First-principles data

Q: What does DFT (r2SCAN) give for P on O's site in β-Ga2O3 [C2/m] (on the O site with 3 Ga neighbours at a mean 1.91 Å, net spin 0 μB at charge +3 and 1 μB at charge +2, in a metastable form at charge +3) (remark: it has rearranged away from the named sites; one charge is never the lowest (negative U); the host also self-traps holes; from an extrapolated curve; such barriers missed their lab check, and real ones can be far lower)?
A: The Marcus barrier height for hole trapping at the defect with charge +2 is 0.01 eV.

Task: estimate the HISS result for the vacancy-magnesium pair (VGa–MgGa) in wurtzite gallium mononitride (spin magnetic moments of 2 and 3 μB in charge states 0 and -1, respectively, metastable in charge state 0) (remark: may be a broken-symmetry spin state; the spin is unsure; the carrier changes its orbital on the way; such barriers missed their lab check, and real ones can be far lower).
Answer: Marcus barrier height for hole trapping at the defect with charge -1 0.32 eV

Q: What does DFT (r2SCAN) give for palladium at a substitutional site (PdC) in diamond (carbon) (μ_tot(q = 0) = 2 μB, μ_tot(q = -1) = 3 μB) (remark: the spin is unsure; such barriers missed their lab check, and real ones can be far lower)?
A: The Marcus barrier for conduction-band electron capture by the 0 charge state is 1.86 eV.

Q: What does hybrid DFT (HSE06) give for cadmium at the germanium position (CdGe) in rutile germanium(IV) oxide [P42/mnm, #136] (μ_tot(q = 0) = 2 μB, μ_tot(q = -1) = 1 μB) (remark: such barriers missed their lab check, and real ones can be far lower)?
A: The Marcus barrier for conduction-band electron capture by the 0 charge state is 1.96 eV and the Marcus barrier height for hole trapping at the defect with charge -1 is 0.00 eV.

Task: estimate the HISS result for the hydrogen-vacancy pair (H_i–V_Hf) in m-hafnium(IV) oxide (μ_tot(q = -2) = 1 μB, μ_tot(q = -3) = 0 μB) (remark: one charge is never the lowest (negative U); the host also self-traps holes; such barriers missed their lab check, and real ones can be far lower).
Answer: Marcus barrier height for hole trapping at the defect with charge -3 0.04 eV

Q: What does DD-r2SCAN give for arsenic at the oxygen position (AsO) in bixbyite diindium trioxide (μ_tot(q = +2) = 1 μB, μ_tot(q = +1) = 0 μB) (remark: it has rearranged away from the named sites; one charge is never the lowest (negative U); the host also self-traps holes; such barriers missed their lab check, and real ones can be far lower)?
A: The Marcus barrier height for hole trapping at the defect with charge +1 is 0.41 eV.

Q: What does hybrid DFT (HSE06) give for chromium at the boron position (CrB) in cubic boron nitride (BN) [F-43m, #216] (μ_tot(q = +1) = 2 μB, μ_tot(q = 0) = 3 μB) (remark: the carrier changes its orbital on the way; such barriers missed their lab check, and real ones can be far lower)?
A: The Marcus barrier for conduction-band electron capture by the +1 charge state is 2.17 eV, the height of the crossing point above the initial-state minimum in the configuration coordinate diagram, hole capture at q = 0 is 2.08 eV and the Marcus barrier height for hole trapping at the defect with charge 0 is 1.76 eV.

Q: What does DFT (r2SCAN) give for nickel at the zirconium position (NiZr) in m-zirconium(IV) oxide (μ_tot(q = -1) = 1 μB, μ_tot(q = -2) = 2 μB) (remark: the host also self-traps holes; such barriers missed their lab check, and real ones can be far lower)?
A: The Marcus barrier height for hole trapping at the defect with charge -2 is 0.01 eV.

Task: estimate the DD-r2SCAN result for carbon at the oxygen position (CO) in hexagonal lanthanum sesquioxide [P-3m1, #164] (spin magnetic moments of 0 and 1 μB in charge states +6 and +5, respectively, metastable in charge state +5) (remark: it has rearranged away from the named sites; one charge is never the lowest (negative U); an unsure charge correction; one vibration describes it poorly; such barriers missed their lab check, and real ones can be far lower).
Answer: Marcus barrier for conduction-band electron capture by the +6 charge state 0.41 eV

Q: What does hybrid DFT (HSE06) give for Pt on Si's site next to interstitial F in diamond cubic Si [Fd-3m] (net spin 1 μB at charge 0 and 0 μB at charge -1, in a metastable form at charge -1) (remark: such barriers missed their lab check, and real ones can be far lower)?
A: The Marcus barrier for conduction-band electron capture by the 0 charge state is 0.00 eV and the Marcus barrier height for hole trapping at the defect with charge -1 is 1.27 eV.

Task: estimate the DFT (r2SCAN) result for the vacancy-boron pair (VN–BSi) in β-trisilicon tetranitride (3-fold Si-coordinated N site, mean distance 1.73 Å, total magnetic moment 0 μB for q = 0 and 1 μB for q = -1) (remark: one charge is never the lowest (negative U); such barriers missed their lab check, and real ones can be far lower).
Answer: Marcus barrier for conduction-band electron capture by the 0 charge state 0.00 eV

Task: estimate the DFT (r2SCAN) result for a zirconium–oxygen divacancy (VZr–VO) in hafnium zirconate (HfZrO4) [Pc, #7] (O position, neighbour shell 1 Hf + 2 Zr averaging 2.11 Å, spin moment 0 μB at q = -2, 1 μB at q = -3) (remark: from an extrapolated curve; such barriers missed their lab check, and real ones can be far lower).
Answer: Marcus barrier for conduction-band electron capture by the -2 charge state 0.13 eV